DFT results

r²SCAN+U gives lanthanum chromium titanium oxide (LaCrTiO6) in No. 163 a mean Cr spin magnetic moment including the spin polarization it induces of 1 μ_B.
DFT (r2SCAN) predicts that palladium gold fluoride (PdAuF6) in No. 14 has a mean Au spin magnetic moment including the spin polarization it induces of 1 μ_B.
DFT (r2SCAN) predicts that BaSrBiMgO6 in No. 216 has a mean O spin magnetic moment including the spin polarization it induces of 0.17 μ_B.
DFT (r2SCAN) predicts that Cu6NiGeS8 in No. 216 has a mean Ni spin magnetic moment including the spin polarization it induces of 0.87 μ_B.
DFT (r2SCAN) gives thallium ruthenium fluoride (Tl2RuF6) in No. 12 a mean Ru spin magnetic moment including the spin polarization it induces of 2 μ_B.
DFT (r2SCAN) predicts that Sr3CaMn2O5S2 in No. 119 has a mean Mn spin magnetic moment including the spin polarization it induces of 4 μ_B.
DFT (r2SCAN) gives the Mn-Ga compound Mn2Ga in No. 139 (remark: With all its spins parallel, the crystal lies 23 meV per spin above this order in r2SCAN, which is far more than in the model. So its spins don't follow the model, and none of these values can be relied on) a mean Mn spin magnetic moment including the spin polarization it induces of 3.62 μ_B.
r²SCAN+U predicts that EuBe3O4 in P-62c has a mean Eu spin magnetic moment including the spin polarization it induces of 7 μ_B.
DFT (r2SCAN) gives CaFeIrSi2 in I-4m2 a mean Fe spin magnetic moment including the spin polarization it induces of 1.93 μ_B.
DFT (r2SCAN) gives cesium manganese vanadium selenide (Cs2MnVSe4) in No. 70 a mean Mn spin magnetic moment including the spin polarization it induces of 4.5 μ_B and a mean V spin magnetic moment including the spin polarization it induces of 0.52 μ_B.
r²SCAN+U gives nickel scandium tin oxide (NiSc2SnO6) in No. 146 a mean Ni spin magnetic moment including the spin polarization it induces of 2 μ_B.
DFT (r2SCAN) gives lanthanum vanadium sulfide (LaVS3) in No. 62 a mean V spin magnetic moment including the spin polarization it induces of 2 μ_B.
r²SCAN+U gives Li6NiFe(CO3)2(PO4)2 in No. 6 a mean Ni spin magnetic moment including the spin polarization it induces of 2 μ_B and a mean Fe spin magnetic moment including the spin polarization it induces of 4 μ_B.
DFT (r2SCAN) gives LaCo2GeP in I4mm a mean Co spin magnetic moment including the spin polarization it induces of 0.87 μ_B.
r²SCAN+U gives CuCrO2 in C2/m a mean Cr spin magnetic moment including the spin polarization it induces of 3 μ_B.
r²SCAN+U+rVV10 predicts that CdMn3Br8 in R-3m has a mean Mn spin magnetic moment including the spin polarization it induces of 5 μ_B.